{"formula": "PdPt9Ti2", "sg": "P4/mmm", "case": "point defect Co_Pt (site 3 of 4), substitution level 1/18", "xc": "DFT (r2SCAN)", "remark": "doubtful", "net spin moment of the cell [μB]": 2.837}
{"formula": "MnO6Ti2Zn", "sg": "R3", "case": "point defect V_Zn (q = 0), 40-atom host supercell", "xc": "r2SCAN+rVV10", "net spin moment of the cell [μB]": 18, "largest spin moment on one atom [μB]": 4.195}
{"formula": "F6GaRu", "sg": "R-3", "case": "point defect V_Ru (q = 0), 32-atom host supercell", "xc": "DFT-PBEsol", "net spin moment of the cell [μB]": 6, "largest spin moment on one atom [μB]": 1.205}
{"formula": "ilmenite-type LiNbO3", "sg": "R-3", "case": "point defect Fe_Li, substitution level 1/8", "xc": "DD-RSH-CAM", "net spin moment of the cell [μB]": 3, "largest spin moment on one atom [μB]": 3.717}
{"formula": "Pb2SeTe", "sg": "I4_1/amd", "case": "point defect V_Pb (q = 0), 32-atom host supercell", "xc": "DFT (r2SCAN)", "remark": "doubtful: the moment doesn't fit the electron count, so bands are partly filled on this k-mesh", "net spin moment of the cell [μB]": 0.774, "largest spin moment on one atom [μB]": 0.153}
{"formula": "Cd2HgMg3Te6", "sg": "P3m1", "case": "point defect Li_Hg, substitution level 1/4", "xc": "DFT (r2SCAN)", "remark": "doubtful: the moment doesn't fit the electron count, so bands are partly filled on this k-mesh", "net spin moment of the cell [μB]": 0.553, "largest spin moment on one atom [μB]": 0.086}
{"formula": "Cd2HgS3", "sg": "P3m1", "case": "point defect V_Cd (q = 0) (site 2 of 2), 24-atom host supercell", "xc": "DFT (r2SCAN)", "remark": "doubtful: the moment doesn't fit the electron count, so bands are partly filled on this k-mesh", "net spin moment of the cell [μB]": 1.442, "largest spin moment on one atom [μB]": 0.206}
{"formula": "MgZnSSe", "sg": "Cm", "case": "Cu substituting for Zn (site 1 of 3), 1 in 9", "xc": "DFT (r2SCAN)", "net spin moment of the cell [μB]": 1, "largest spin moment on one atom [μB]": 0.357}
{"formula": "zinc-blende CdTe", "sg": "F-43m", "case": "Nb substituting for Cd, 12.5% Nb", "xc": "hybrid DFT (HSE06)", "net spin moment of the cell [μB]": 2.933, "largest spin moment on one atom [μB]": 1.927}
{"formula": "rock-salt SnTe", "sg": "Fm-3m", "case": "point defect Co_Sn, substitution level 1/16", "xc": "DFT (r2SCAN)", "net spin moment of the cell [μB]": 3, "largest spin moment on one atom [μB]": 2.379}
{"formula": "alpha-P3N5", "sg": "C2/c", "case": "Ge substituting for P (site 1 of 2), 1 in 12", "xc": "DFT (r2SCAN)", "net spin moment of the cell [μB]": 0.999, "largest spin moment on one atom [μB]": 0.196}
{"formula": "O8SnZr3", "sg": "P-43m", "case": "point defect Ga_Sn, substitution level 1/4", "xc": "DFT-PBEsol", "net spin moment of the cell [μB]": 1, "largest spin moment on one atom [μB]": 0.073}